First-principles data

Formula & System & Method & Result \\
\hline
gaseous InMePh⁻ & singlet, anion of: methyl(phenyl)indium & ωB97X-D3(BJ) & Hirshfeld charge on the In atom -0.09 e; Hirshfeld charge on the methyl ligand -0.40 e; Hirshfeld charge on the phenyl ligand -0.51 e \\
gaseous InH3(OMe2) & name: (dimethyl ether)trihydridoindium & ωB97X-D3(BJ) & Hirshfeld charge on the In atom 0.31 e; Hirshfeld charge on each lone H on the central In -0.17 e; Hirshfeld charge on the dimethyl ether ligand 0.20 e \\